{"formula": "Ti₂ScNaO₆", "sg": "Pmn2₁, #31", "xc": "HSE06", "heat of formation [eV atom⁻¹]": -3.12}
{"formula": "ordered Ba₀.₅Ca₀.₅HI", "sg": "P4mm, #99", "xc": "rev-vdW-DF2", "heat of formation [eV atom⁻¹]": -1.20}
{"formula": "AlIn₂AsTe₃", "sg": "Pm, #6", "xc": "HSE06", "heat of formation [eV atom⁻¹]": -0.45}
{"formula": "ReScCaH₆", "sg": "F-43m, #216", "xc": "r2SCAN", "heat of formation [eV atom⁻¹]": -0.57}
{"formula": "ThBC", "sg": "Cmcm", "xc": "r2SCAN+rVV10", "heat of formation [eV atom⁻¹]": -0.55}
{"formula": "In₂Ti₂Li", "sg": "I4/mmm, #139", "xc": "PBE", "heat of formation [eV atom⁻¹]": -0.16}
{"formula": "BePd₂Mg", "sg": "P4/mmm, #123", "xc": "r2SCAN", "heat of formation [eV atom⁻¹]": -0.61}
{"formula": "ordered Ta₀.₅Nb₀.₅OBr₂", "sg": "P1, #1", "xc": "r2SCAN+D4", "heat of formation [eV atom⁻¹]": -1.80}
{"formula": "CsAgHg3O4", "sg": "P-42m", "xc": "r2SCAN", "heat of formation [eV atom⁻¹]": -0.55}
{"formula": "Mo₂TaS₆", "sg": "P3m1, #156", "xc": "r2SCAN", "heat of formation [eV atom⁻¹]": -1.03}
{"formula": "Nb₃Ti", "sg": "Cmcm, #63", "xc": "r2SCAN", "heat of formation [eV atom⁻¹]": 0.03}
{"formula": "Sc₂YSe₃Cl₃", "sg": "P-1, #2", "xc": "r2SCAN+rVV10", "heat of formation [eV atom⁻¹]": -2.27}
{"formula": "Ni4PtGaP", "sg": "P4/mmm", "xc": "r2SCAN", "heat of formation [eV atom⁻¹]": -0.50}
{"formula": "SiAsCl", "sg": "Pnnm, #58", "xc": "r2SCAN+D4", "heat of formation [eV atom⁻¹]": -0.65}
{"formula": "Sm₂Pb₂O₇", "sg": "Fd-3m, #227", "xc": "r2SCAN", "heat of formation [eV atom⁻¹]": -2.31}
{"formula": "InMgAgBr₆", "sg": "R3, #146", "xc": "optB86b-vdW", "heat of formation [eV atom⁻¹]": -0.95}